DFT results

LiK$_3$I$_4$ in Pm$\bar{3}$m by PET-OMAD-S (machine-learned potential) (remark: doubtful: the cell and its end members may not have kept one structure) → E$_{mix}$ (ref. KI and LiI, both Fm$\bar{3}$m) 63.26 meV per atom
Li$_3$KI$_4$ in Pm$\bar{3}$m by rSCAN (remark: doubtful: it includes the strain energy of another functional's geometry) → E$_{mix}$ (ref. KI and LiI, both Fm$\bar{3}$m) 86.58 meV per atom